InGaZnO4 with an amorphous structure, O atom (bonded to 2 In and 1 Ga at 1.84 to 2.12 Å), pristine, quenched model 2 by LAK on r²SCAN geometries (remark: such values missed their lab check; a learned potential made the glass) -> nuclear quadrupole coupling constant C_Q of ¹⁷O 4.87 MHz